First-principles data

## Nb₂Fe₂CoSi (Cmcm, #63), (011) facet
r2SCAN results
workfunction: 3.89 eV

## SrLaAlGeO₆ (R3, #146)
HSE06 results
calculated VBM–CBM gap: 5.24 eV

## KNb₂Cl₉ (P6₃/mmc, #194)
HSE06 results
calculated minimum vertical gap between the valence and conduction bands: 1.67 eV

## KPd2InGe (P4/nmm)
r2SCAN+rVV10 results
magnetic moment per atom: 0.00 μ_B/atom

## CsTh₆Al₇Si₁₁ (P6̄m2, #187)
r2SCAN results
formation enthalpy: -0.46 eV/atom

## Li₂₅Zr₁₂CN₂₃ (Cm, #8)
HSE06 results
calculated VBM–CBM gap: 2.44 eV

## Sc₂Mo₃O₁₂ (Ia3̄d, #230)
HSE06 results
calculated VBM–CBM gap: 5.05 eV

## RaNbO3 (Pm-3m), (111) surface
r2SCAN results
surface energy per unit area: 1.40 J m-2

## RaMgCl₄ (I4₁/a, #88)
r2SCAN+rVV10 results
formation enthalpy: -2.55 eV/atom

## AgAl₅Te₈ (P4̄2m, #111)
r2SCAN+rVV10 results
volume per atom: 31.2 Å³/atom

## Li2GaAlGe2 (P-4m2)
r2SCAN results
formation enthalpy: -0.34 eV/atom

## Sm2OS2 (P21/c)
HSE06 results
remark: 4f levels left out
calculated minimum vertical gap between the valence and conduction bands: 3.50 eV

## RaRhAl₄ (Pmma, #51)
r2SCAN results
bulk modulus B0: 57 GPa

## Tl4AlBr3Cl4 (P63)
r2SCAN+rVV10 results
calculated density: 5.36 g/cc
E_compound − E_competing phases: 32 meV atom⁻¹
atomisation energy per atom: 3.20 eV/atom

## Fe₄GeSi (P4/nmm, #129)
r2SCAN results
remark: the magnetic order is undecided
magnetic moment per atom: 1.53 μ_B/atom

## CaBiN (Pccm, #49)
r2SCAN+rVV10 results
magnetic moment per atom: 0.00 μ_B/atom

## Ba₂AlTaO₆ (Fm3̄m, #225)
HSEsol results
formation enthalpy: -3.23 eV/atom

## CsHf₂PTe₂ (P3̄m1, #164)
r2SCAN+rVV10 results
shear modulus μ: 34 GPa
Young's modulus (Y): 87 GPa

## Ni₂Pt₇ (P3̄1m, #162), (0001) facet
RPBE results
oxygen adsorption energy calculated with the RPBE functional: 1.98 eV
ΔE_OOH* (RPBE): 4.22 eV
RPBE adsorption energy of O relative to that of OOH: -2.24 eV

## MnAu₃Sn₄ (P6₃mc, #186)
r2SCAN results
remark: the magnetic order is undecided
magnetic moment per atom: 0.00 μ_B/atom

## MnAl (P1̄, #2)
r2SCAN results
remark: metallic, and in good metals electrons carry most of the heat
Debye sound velocity: 4.32 km/s
fastest elastic wave speed in any crystal direction: 7.14 km/s
slowest speed of sound in any crystal direction: 2.77 km/s
polycrystalline acoustic impedance: 31.1 MRayl
Cahill minimum thermal conductivity κ_min at room temperature: 1.16 W m-1 K-1

## BiCu2SbS4 (Pm)
r2SCAN+D4 results
shear modulus μ: 29 GPa
Young's modulus (Y): 77 GPa

## rutile GeO₂
G0W0 with spin-orbit coupling results
calculated VBM–CBM gap: 4.30 eV
expt.: band gap = 4.68 eV (rutile)

## Sr2MgOsSi2 (P4/nmm)
PBEsol results
bulk modulus B0: 53 GPa